Computed values

tetragonal LaRu2Al2B [P4/mmm] / rSCAN / density of electronic states g(E) within roughly 0.4 eV on either side of the Fermi level: 0.378 states/eV per atom
TiMoRh3Co3 [P4mm], neutral Mo vacancy, 32-atom cell / PBEsol / density of electronic states g(E) within roughly 0.4 eV on either side of the Fermi level: 1.105 states/eV per atom / spin polarization near the Fermi level: -4.57 %
monoclinic Si8C7Ge [Pm] / LDA / density of electronic states g(E) within roughly 0.4 eV on either side of the Fermi level: 0.077 states/eV per atom
hexagonal LaAuGe [P6_3mc], substitutional Al on the Ge site (Al_Ge), 12.5% Al / r²SCAN / density of electronic states g(E) within roughly 0.4 eV on either side of the Fermi level: 0.281 states/eV per atom
monoclinic Zr6Co4GeSi5 [Cm], substitutional Sc on the Zr site (Sc_Zr) (site 6 of 6), 16.7% Sc / PBEsol / density of electronic states g(E) within roughly 0.4 eV on either side of the Fermi level: 0.735 states/eV per atom
trigonal NbWSSe3 [P3m1], neutral antisite Se on the S sublattice (Se_S), 24-atom cell / GFN1-xTB (tight binding) (remark: doubtful: it relaxed to a cell whose proportions differ from the given one's by over 8%) / density of electronic states g(E) within roughly 0.4 eV on either side of the Fermi level: 0.530 states/eV per atom
orthorhombic palladium monosilicide, neutral Si vacancy defect (Vac_Si), 32-atom cell / PBEsol / density of electronic states g(E) within roughly 0.4 eV on either side of the Fermi level: 0.252 states/eV per atom
LiBeIrCu [F-43m], Pt substituting for Cu, 1 in 8 / PBEsol / density of electronic states g(E) within roughly 0.4 eV on either side of the Fermi level: 0.295 states/eV per atom
hexagonal TaMoS2Se2 [P-6m2], substitutional Bi on the S site (Bi_S), 1 in 8 / PBE+D3(BJ) / density of electronic states g(E) within roughly 0.4 eV on either side of the Fermi level: 0.310 states/eV per atom
L12 NiPt3 [Pm-3m] / r²SCAN / density of electronic states g(E) within roughly 0.4 eV on either side of the Fermi level: 1.197 states/eV per atom / spin polarization near the Fermi level: -42.71 % / largest atomic spin magnetic moment: 1.044 μ_B
orthorhombic ThReB4 [Cmmm] / SCAN / density of electronic states g(E) within roughly 0.4 eV on either side of the Fermi level: 0.220 states/eV per atom
trigonal Si3CGe2 [P3m1], substitutional P on the C site (P_C), under +2.25% of biaxial strain in the (0001) plane (on the ordered crystal's own axes), 1 in 4 / PW91 / density of electronic states g(E) within roughly 0.4 eV on either side of the Fermi level: 0.139 states/eV per atom
ScAl2As3 [P-6m2] / r²SCAN / density of electronic states g(E) within roughly 0.4 eV on either side of the Fermi level: 0.208 states/eV per atom
tetragonal Ti2AgCu [P4mm], substitutional Nb on the Ti site (Nb_Ti) (next to 2 Ag, 4 Cu and 8 Ti), 1 in 16 / PBEsol / density of electronic states g(E) within roughly 0.4 eV on either side of the Fermi level: 0.614 states/eV per atom
hcp elemental magnesium [P6_3/mmc] / RPBE / density of electronic states g(E) within roughly 0.4 eV on either side of the Fermi level: 0.393 states/eV per atom
SrCu4As2 [R-3m] / r2SCAN+D3(BJ) / density of electronic states g(E) within roughly 0.4 eV on either side of the Fermi level: 0.202 states/eV per atom
trigonal MoSi3C4 [P3m1], neutral C vacancy defect (Vac_C) (site 3 of 4), 32-atom cell / LDA / density of electronic states g(E) within roughly 0.4 eV on either side of the Fermi level: 0.350 states/eV per atom
orthorhombic ordered Hf0.5Zr0.5H2 [Imma], neutral H vacancy defect (Vac_H) (next to 6 H, 3 Hf and 1 Zr), 24-atom cell / r²SCAN / density of electronic states g(E) within roughly 0.4 eV on either side of the Fermi level: 0.215 states/eV per atom
rhombohedral V3Bi2 [R-3m] / PBEsol / density of electronic states g(E) within roughly 0.4 eV on either side of the Fermi level: 0.955 states/eV per atom
orthorhombic SrGa2Al2 [Imm2], neutral antisite Sr on the Al sublattice (Sr_Al) (5-fold site), 25-atom cell / PBE+D3(BJ) / density of electronic states g(E) within roughly 0.4 eV on either side of the Fermi level: 0.253 states/eV per atom
AgTe2Se [I4/mmm] / PBEsol (remark: doubtful) / density of electronic states g(E) within roughly 0.4 eV on either side of the Fermi level: 0.465 states/eV per atom
Ta3Nb3C2N [P3], S substituting for C (site 2 of 2), 25% S / optB88-vdW / density of electronic states g(E) within roughly 0.4 eV on either side of the Fermi level: 0.371 states/eV per atom
trigonal Cu2Al3 [P-3m1], under +1.6% of biaxial strain in the (0001) plane / LDA / density of electronic states g(E) within roughly 0.4 eV on either side of the Fermi level: 0.293 states/eV per atom
LaAl2Pb2 [P-3m1], neutral Al vacancy, 30-atom cell / PBE / density of electronic states g(E) within roughly 0.4 eV on either side of the Fermi level: 0.494 states/eV per atom